## Pt3Cu2Al (Cmmm)
r2SCAN meta-GGA results
E_form: -0.6 eV atom⁻¹

## SnNaRbF6 (#163)
r2SCAN meta-GGA results
E_form: -2.9 eV atom⁻¹

## Co2TaIn (Fm-3m)
r2SCAN meta-GGA results
E_form: -0.1 eV atom⁻¹

## LaZrPd2 (P4/mmm)
r2SCAN meta-GGA results
E_form: -0.7 eV atom⁻¹

## Pd5BiSb (P4/mmm)
r2SCAN meta-GGA results
E_form: -0.3 eV atom⁻¹

## Zn12Sc (#139)
r2SCAN meta-GGA results
E_form: -0.2 eV atom⁻¹

## PtK2RbO2 (#58)
r2SCAN meta-GGA results
E_form: -1.1 eV atom⁻¹

## K2Cu(SO4)2·6H2O (P21/c)
r²SCAN+U results
E_form: -1.4 eV atom⁻¹

## Ca2Au2SbAs (P3m1)
r2SCAN meta-GGA results
E_form: -0.9 eV atom⁻¹

## CrNiCuO4 (#74)
r²SCAN+U results
E_form: -1.4 eV atom⁻¹

## TiRb3Br7 (#8)
r²SCAN+rVV10 results
E_form: -1.7 eV atom⁻¹

## LaBiO2Se (P21/m)
r2SCAN meta-GGA results
E_form: -2.2 eV atom⁻¹

## Pt3V12As (#47)
r2SCAN meta-GGA results
E_form: -0.5 eV atom⁻¹

## NiFe4Ti5 (#123)
r2SCAN meta-GGA results
E_form: -0.2 eV atom⁻¹

## In2CaI8 (#12)
r²SCAN+rVV10 results
E_form: -0.9 eV atom⁻¹

## Pt6PdCr2 (#12)
r2SCAN meta-GGA results
E_form: -0.3 eV atom⁻¹

## gold monosulfide (AuS) (#12)
r²SCAN+rVV10 results
E_form: -0.1 eV atom⁻¹

## Y4BS3 (#65)
r2SCAN meta-GGA results
E_form: -1.9 eV atom⁻¹

## GaInHgTe4 (#82)
r²SCAN+rVV10 results
E_form: -0.4 eV atom⁻¹

## AgPt7 (#225)
r2SCAN meta-GGA results
E_form: 0.0 eV atom⁻¹

## CuCsIBr6 (#1)
r²SCAN+rVV10 results
E_form: -0.6 eV atom⁻¹

## IrCa4Ge (#15)
r2SCAN meta-GGA results
E_form: -0.5 eV atom⁻¹

## Mg2CaF6 (#12)
r2SCAN meta-GGA results
E_form: -3.9 eV atom⁻¹

## In5Pd6Y (#65)
r2SCAN meta-GGA results
E_form: -0.7 eV atom⁻¹